Computed values

MACE-MPA-0 (machine-learned potential) run on In2PSb in Cm finished: V/N = 31 Å3/atom
HSE06 hybrid DFT run on Cd2SbPO6, sheet (remark: doubtful) finished: conduction band minimum below the vacuum level = 5.4 eV